Within r²SCAN+rVV10, Cd3PI2 in No. 164 is found to have a shear modulus of 7 GPa and a Young's modulus of 20 GPa.
Within hybrid DFT (HSE06), WSiP3 in P-3m1 is found to have a calculated min. direct gap of 1.00 eV.
CdZnS2 in I-42d was studied in DD-RSH-CAM with spin-orbit coupling, where its calculated band gap equals 3.24 eV.
Within r²SCAN+U, CuTaO3 in No. 167 (temperature: 300) is found to have a largest principal value of the r2SCAN+U BTE lattice thermal conductivity tensor at 300 K of 6.69 W/(m·K), a directionally averaged isotopically pure lattice thermal conductivity κ_lat at 300 K from the Boltzmann transport equation with r²SCAN+U of 5.95 W/(m·K), a four-phonon contribution to the total scattering rate of heat-carrying phonons at 300 K (BTE, r2SCAN+U) of 18.0 %, a thermal-conductivity-weighted median phonon mean free path Λ_50 at 300 K (Boltzmann transport, r2SCAN with Hubbard U) of 10.5 nm, a κ_L along a at 300 K (BTE, r2SCAN+U) of 5.54 W/(m·K) and a κ_lat,b (300 K, BTE, r²SCAN+U) of 5.54 W/(m·K).
The (100) surface of Be3GeSiON4 in Imm2 was studied in DFT (r2SCAN), where its specific surface energy equals 2.65 J/m2.
Within DFT (PBEsol), Fe2NiH in No. 107 is found to have a smallest principal value of the phonon-limited resistivity tensor at 300 K of 5.89 μΩ cm, a mean current spin polarization ⟨P⟩ (e-ph scattering only) of 91 %, a magnitude of the mean phonon-limited current spin polarization of 91 % and a maximum spin polarization of the phonon-limited current over all directions of 96 %.
A (110) slab of Sc2TcAl in No. 225 was studied in r²SCAN+rVV10, where its E_vac − E_F equals 3.85 eV.
ScRu4Ga4 in No. 139 was studied in DFT (r2SCAN) (remark: the magnetic order is undecided), where its net magnetization equals 0.23 μB per atom.
Within hybrid DFT (HSE06), LiAsO3 in No. 161 is found to have a calculated band gap of 3.33 eV.
Within DFT (r2SCAN), a (001) slab of Pb2ThZrO6 in No. 51 is found to have an IP of 5.03 eV.
KLa2Ga3GeAs4O2 in P21/m was studied in hybrid DFT (HSE06), where its average volume per atom equals 22.8 A^3/atom.
A (131) slab of HfTi5N6 in No. 12 was studied in DFT (r2SCAN), where its E_vac − E_F equals 2.59 eV.
Pd5BH4 in I4 was studied in DFT (r2SCAN), where its average volume per atom equals 9.3 A^3/atom.
Within r²SCAN+rVV10, Bi3TaO7 in No. 20 is found to have a net magnetization of 0.00 μB per atom.
Within r²SCANh, Ni4ScIn6SnO16 in No. 10 is found to have an average volume per atom of 12.3 A^3/atom.
Within DFT (r2SCAN), a (001) slab of famatinite Ga0.75Al0.25As is found to have a specific surface energy of 0.96 J/m2.
Within hybrid DFT (HSE06), Ca2ScIn2GaO8 in No. 11 is found to have an average volume per atom of 11.8 A^3/atom.
Within PBEsol, with HSE06's band energies, 2H-SiC in P63mc is found to have a relative contribution of acoustic phonons to the resistivity for conduction electrons, to the nearest 5 per cent of 20 %, an electron momentum relaxation time of 340 fs, an electron mobility μ_e along the most favorable axis, from full electron–phonon matrix elements of 2300 cm2/V·s, a thermopower magnitude at an electron density of 10¹⁸ cm⁻³ from the same model of 370 uV/K, an electron density-of-states effective mass (HSE06) of 0.56 m_0 and a μ_n in the basal plane of a hexagonal, trigonal or tetragonal structure of 1400 cm2/V·s.
CuO in No. 84 (temperature: 300) was studied in Boltzmann equation in r²SCAN+U (remark: without scattering by spins), where its average lattice thermal conductivity at 300 K (r2SCAN+U) equals 24.5 W/(m·K), its minimum over directions of the lattice thermal conductivity κ_l at 300 K from Boltzmann transport using r2SCAN with a Hubbard U correction equals 23.38 W/(m·K) and its ratio of maximum to minimum directional lattice thermal conductivity at 300 K from the Boltzmann transport equation with r2SCAN+U equals 1.07. In the lab, CuO (C2/c) shows a thermal conductivity of 13.5 W/(m K) (298 K).
Within hybrid DFT (HSE06), BeSe in No. 186 is found to have a net magnetization of 0.00 μB per atom.
The (010) surface of CsSnBi in Cmc21 was studied in DFT (r2SCAN), where its specific surface energy equals 0.14 J/m2.
Within DFT (r2SCAN), a (0001) slab of LaSi3O2 in No. 164 is found to have a specific surface energy of 0.83 J/m2.
Sc3MgZr4Tc16 in No. 156 (spin-orbit: if heavy) was studied in anisotropic Eliashberg theory in r²SCAN, where its anisotropic Eliashberg Tc with the r2SCAN functional (incl. SOC correction, if any) equals 18.9 K.
Within r²SCAN+U, NaFePtO4 in No. 14 is found to have a maximum local magnetic moment of 3.96 Bohr magnetons, a μ_0M of 0.00 T and an energy change from FM to the most stable non-FM ordering of -57 meV per magnetic atom.
VO2Cl in Pnma was studied in r²SCAN+rVV10, where its average volume per atom equals 16.6 A^3/atom.
Within hybrid DFT (HSE06), TbNbO4 in P2/c (remark: 4f levels left out) is found to have a calculated band gap of 4.96 eV.
Within DFT (r2SCAN), Be2Si2C3 in No. 119 is found to have a formation energy from the elements of -0.11 eV atom⁻¹.
Within DFT (r2SCAN), Be2TeSe in P-4m2 is found to have a κ_L along the highest-κ direction at 300 K (r2SCAN, BTE) of 48.22 W/(m·K) and a κ_L(isotopically pure)/κ_L(natural) − 1 (r2SCAN, 300 K) of 44.0 %.
The (210) surface of Cu(CO)(PF6) in P213 was studied in r²SCAN+U+rVV10, where its specific surface energy equals 0.10 J/m2.
Within DFT (r2SCAN), a (10-12) slab of TiTa4N6 in No. 182 is found to have an E_vac − E_F of 3.45 eV.
Within DFT (r2SCAN), KInO2 in No. 166 is found to have a crystal density of 5.33 g/cm3, a decomposition energy (negative if stable) of -117 meV atom⁻¹ and a cohesive energy of 4.05 eV atom⁻¹.
BaTcO3 in No. 221 (temperature: 300) was studied in Boltzmann equation in the hybrid HSE06, where its average phonon linewidth-to-frequency ratio at 300 K from the Boltzmann transport equation with HSE06 equals 1.46 % and its off-diagonal share of the lattice thermal conductivity at 300 K in an HSE06 BTE calculation equals 1.87 %.